Computed values

LAK on r2SCAN geometries predicts that an O atom (bonded to 1 In, 1 Ga and 1 Zn; to 2 In, 1 Ga and 1 Zn without the defect; 3.38 Å from the defect) at an O vacancy holding one H (charge -1; as H on metal; the missing O was bonded to 3 In and 1 Ga; nearest metals Zn at 1.4 Å, In at 1.8 Å, In at 2.3 Å, Ga at 3.0 Å and Ga at 3.5 Å) in amorphous InGaZnO4 of low density (5.53 g/cm³) (remark: such values missed their lab check; a learned potential made the glass; metals trap two of the electrons, and in HSE06 such forms are almost never as stable as charge +1; includes a lasting rearrangement of the glass; the sign means little, as η is near 1) has a ¹⁷O quadrupolar coupling constant C_Q of 3.28 MHz.
r²SCAN gives an O atom (neighbours Zn at 1.94 Å (which has 4 O), Zn at 1.97 Å (4 O), In at 2.29 Å (5 O), In at 2.47 Å (6 O); 1.57 Å from the defect) at an O vacancy holding one H (charge -1; as H on metal; the missing O was bonded to 2 In and 2 Zn; nearest metals Zn at 1.8 Å, In at 2.0 Å, In at 2.3 Å, Zn at 2.4 Å and Zn at 3.3 Å) in amorphous In-Zn mixed oxide with a molar In-to-Zn ratio of 1:3 (remark: such values missed their lab check; a learned potential made the glass; it may ionize in a larger cell; metals trap two of the electrons, and in HSE06 such forms are almost never as stable as charge +1) a ¹⁷O quadrupolar coupling constant C_Q of 1.77 MHz and a ηQ of 0.64.